In8N7As [Fmm2, #42] was studied in PET-OMat-S (machine-learned potential), where its Hill-averaged shear modulus GH equals 46.77 GPa, its isotropic Young's modulus in the Voigt–Reuss–Hill (VRH) scheme equals 122.1 GPa, its Poisson's ratio (Voigt–Reuss–Hill average) equals 0.305, its HV (empirical estimate) equals 7.062 GPa, its longitudinal sound speed in the polycrystalline material equals 5.059 km s⁻¹ and its polycrystalline transverse sound velocity equals 2.680 km s⁻¹.